Al3BN4, sheet by PET-OMAD-S (machine-learned potential) (remark: doubtful: the cell and its end members may not have kept one structure) -> mixing enthalpy ΔH_mix with respect to BN and AlN in the same 2D structure 187.2 meV atom⁻¹
AlB3N4, sheet by TPSS (remark: doubtful: the cell and its end members may not have kept one structure) -> mixing enthalpy ΔH_mix with respect to BN and AlN in the same 2D structure 264.6 meV atom⁻¹
AlB2N3, sheet by DFT (r2SCAN) (remark: doubtful: the cell and its end members may not have kept one structure) -> mixing enthalpy ΔH_mix with respect to BN and AlN in the same 2D structure 130.3 meV atom⁻¹
AlBN2, sheet by RPBE (remark: doubtful: it includes the strain energy of another functional's geometry) -> mixing enthalpy ΔH_mix with respect to BN and AlN in the same 2D structure 308.5 meV atom⁻¹